## TiMo, film with its surfaces parallel to the (010) planes, thickness ≈ 9 Å, indexed as {110} in the underlying cubic cell, Ta substituted for the outermost Ti
r²SCAN results
work function φ: 4.9 eV

## MoSTe, antimony dopant on a tellurium site in a sheet, sublattice concentration 1/12
LDA results
remark: doubtful
work function φ: 5.8 eV

## LiCd (space group Fd-3m), (110) surface, 9.2 Å film
BLYP results
work function φ: 3.6 eV

## VNbO4 (space group I-4m2), (100) surface, 7.8 Å film
PBEsol results
work function φ: 4.5 eV

## orthorhombic MnNiP (010) surface (space group Pnma), 3.4 Å slab
LDA results
work function φ: 5.0 eV

## 1T-platinum diselenide (space group P3̄m1), two-dimensional crystal, 3 layers thick
optB88-vdW results
work function φ: 4.9 eV

## orthorhombic iron diantimonide (010) surface (space group Pnnm), 9.6 Å slab
r²SCAN results
remark: doubtful
work function φ: 4.8 eV

## trigonal PbSi₂Ge₃ (112̄0) surface (space group P3m1), 4.1 Å slab
PBEsol results
work function φ: 4.6 eV

## cubic copper (001) surface (space group Fm3̄m), 5.4 Å slab
r²SCAN results
work function φ: 4.7 eV
measured: work function 4.6 eV (single crystal, (001) face)

## hexagonal Mg₂Zn (101̄0) surface (space group P6̄2m), 9.3 Å slab
WC results
work function φ: 3.1 eV

## orthorhombic Hf₃AlN (110) surface (space group Cmcm), 9.5 Å slab
PBEsol results
work function φ: 3.5 eV

## trigonal copper iron selenide (112̄0) surface (space group P3m1), 5.9 Å slab
PBE results
work function φ: 5.3 eV

## tetragonal WGeSi (110) surface (space group I4mm), 9.2 Å slab
PBE results
work function φ: 4.4 eV

## NiAgIn4 (space group I422), (100) surface, 6.8 Å film
PBEsol results
work function φ: 4.2 eV

## cubic PbLi₂Sn (110) surface (space group Fm3̄m), 5.0 Å slab
PBE results
work function φ: 3.3 eV

## trigonal Cd₂AsI (space group P3m1), two-dimensional crystal, 2 layers thick
PBE+D3(BJ) results
remark: doubtful
work function φ: 4.3 eV